Computed values

Crystal  Space group  System  Theory  ΔE_sub [eV]
K3Ta2PbO9  P-3m1, #164  yttrium-for-potassium substitution (Y(K)) (site 1 of 2), 1 of 6 replaced  MACE-MPA-0 (machine-learned potential)  -6.47
A15 V3Ge  Pm-3n, #223  magnesium-for-germanium substitution (Mg(Ge)), 1 of 8 replaced  DFT (PBEsol)  3.45